Computed values

According to r2SCAN+rVV10, tetragonal BiGdOSe2 (#129) has a Neel temperature of 1.6 K.
According to r2SCAN, tetragonal AlGaFe (#107) (remark: With all its spins parallel, the crystal lies 140 meV per spin above this order in r2SCAN, which is far less than in the model. So its spins don't follow the model, and none of these values can be relied on) has a Neel temperature of 370 K and a mean field temperature of 855 K.